compound  system  theory  remark  result
gas-phase reaction Ni(Me-amd)2 → Ni(Me-amd)(CH3) + CH3NCNCH3  Me-amd: N,N'-dimethylacetamidinate  ωB97M(2)//PBE0-D3(BJ)  not checked against measurements; far from the other functionals; a ground state's spin is unsure  reaction enthalpy at 298 K 296.6 kJ/mol
the gas-phase abstraction MoOF4 + SiH3 → MoOF3 + SiH3F  -  PW6B95-D3(BJ)//ωB97X-D3(BJ)  the same calculation in ωB97M-V missed its lab check on transition metals' reaction enthalpies  reaction enthalpy at 298 K -201.6 kJ/mol
gas-phase oxidative addition Ir(C2H4)(acac) + Si2H6 → Ir(C2H4)(SiH3)2(acac)  acac: acetylacetonate  PW6B95-D3(BJ)//ωB97X-D3(BJ)  the same calculation in ωB97M-V missed its lab check on transition metals' reaction enthalpies; the bond is only partly broken in the product  reaction enthalpy at 298 K -269.3 kJ/mol
ligand-exchange channel of the gas-phase PtCl2(CO)2 + SiH3N(CH3)2 reaction leading to Pt(N(CH3)2)Cl(CO)2 + SiH3Cl  -  r2SCAN-D4//ωB97X-D3(BJ)  not checked against measurements  reaction enthalpy at 298 K 36.8 kJ/mol
gas-phase reaction AlH2(Me-amd) → AlH + HMe-amd  HMe-amd: N,N'-dimethylacetamidine, Me-amd: N,N'-dimethylacetamidinate  optB88-vdW//PBE0-D3(BJ)  not checked against measurements  reaction enthalpy at 298 K 302.0 kJ/mol
the gas-phase addition RuOF4 + HCl → Ru(OH)ClF4  -  PW6B95-D3(BJ)//ωB97X-D3(BJ)  not checked against measurements; spin-contaminated  reaction enthalpy at 298 K 35.3 kJ/mol
gas-phase reaction MoO2HI → MoO2 + HI  -  PBE0-D3(BJ)  not checked against measurements  reaction enthalpy at 298 K 303.6 kJ/mol; reaction entropy at 298 K and 1 bar 148 J/(mol K)
gas-phase oxygen transfer Ir(EtCp) + N2O → IrO(EtCp) + N2  -  CCSD(T)//ωB97X-D3(BJ)  the same calculation in ωB97M-V missed its lab check on transition metals' reaction enthalpies; strong spin-orbit coupling is left out  reaction enthalpy at 298 K -535.3 kJ/mol
the gas-phase silylation SiCl(CH3)3 + Si2H6 → CH3Si(CH3)2SiH3 + SiH3Cl  -  PW6B95-D3(BJ)//ωB97X-D3(BJ)  not checked against measurements  reaction enthalpy at 298 K 30.5 kJ/mol
gas-phase reaction P(vinyl)3 → PH(vinyl)2 + C2H2  -  ωB97M(2)//PBE0-D3(BJ)  not checked against measurements  reaction enthalpy at 298 K 162.3 kJ/mol
gas-phase oxidative-addition pathway from Co(CO)3 + NH3 to CoH(NH2)(CO)3  -  PW6B95-D3(BJ)//ωB97X-D3(BJ)  the same calculation in ωB97M-V missed its lab check on transition metals' reaction enthalpies; a species has a lower, rearranged form  reaction enthalpy at 298 K 56.0 kJ/mol
the gas-phase ligand exchange TaI5 + SiH2Cl2 → TaHI4 + SiHCl2I  -  CCSD(T)//ωB97X-D3(BJ)  not checked against measurements  reaction enthalpy at 298 K 27.9 kJ/mol